DFT results

[SevenNet-l3i5 (machine-learned potential)] Si5Ge2Sn3 (Imm2), neutral Ge vacancy (next to 4 Sn), 30-atom cell, from the pure elements: formation energy = 1.0 eV